First-principles data

[PBEsol on HSE06 geometries] β-Si₃N₄ [P6₃/m, #176], substitutional Sc on the Si site, charge 0, spin 1/2, about Cs symmetry, nucleus: Sc with 4 N at 1.97 to 2.06 Å, part of the defect, 2.06 Å from the atom with the most spin (remark: not checked against measurements): ⁴⁵Sc quadrupolar coupling constant CQ = 17.2 MHz
[DFT-HSE06] monoclinic ZrO₂, substitutional C on the O site neighboring substitutional Sc on the Zr site, charge 0, spin 1/2, on the O site with 3 Zr at a mean 2.09 Å, about C1 symmetry, nucleus: Sc with 6 O at 2.07 to 2.26 Å and 1 C at 2.30 Å, part of the defect, 2.3 Å from the atom with the most spin (remark: not checked against measurements; this charge is never the stable one): ⁴⁵Sc quadrupolar coupling constant CQ = 16.3 MHz, η = 0.85
[r²SCAN on HSE06 geometries] rutile SnO₂ [P4₂/mnm, #136], substitutional Sc on the Sn site, charge +1, spin 1, about C2v symmetry, nucleus: Sc with 6 O at 2.01 to 2.27 Å, part of the defect, 2.27 Å from the atom with the most spin (remark: not checked against measurements): ⁴⁵Sc quadrupolar coupling constant CQ = -28.5 MHz
[DFT-HSE06] 4H-SiC [P6₃mc, #186], substitutional Be on the Si site neighboring substitutional Sc on the Si site, 4H polytype, charge 0, spin 1/2, on the quasi-cubic site of Si and the quasi-cubic site of Si, about C1 symmetry, nucleus: Sc with 5 C at 2.12 to 2.91 Å, part of the defect, 3.79 Å from the atom with the most spin (remark: not checked against measurements; the sign means little, as η is near 1): ⁴⁵Sc quadrupolar coupling constant CQ = -7.08 MHz, η = 0.99